First-principles data

| Compound | Space group | Theory | Result |
|---|---|---|---|
| monoclinic Ba2SrWO6 | C2/m, monoclinic | r2SCAN meta-GGA | V/N 16 Å³/atom |
| orthorhombic Ca2Cu2Si3 | Cmcm, orthorhombic | r2SCAN meta-GGA | 300 K resistivity of 8-nm-wide square nanowires calculated with the r²SCAN functional 31.8 uOhm cm |
| Ga2Te2S | Cc | r²SCAN's bands fitted to HSE06's (with spin-orbit coupling) | energy gap Eg of the band structure used, at the HSE06+SOC level 2.15 eV |
| foordite (SnNb2O6) | - | MPB, on r²SCAN with the gap of HSE06 | short-wavelength limit of anomalous group-velocity dispersion in a waveguide 836 nm |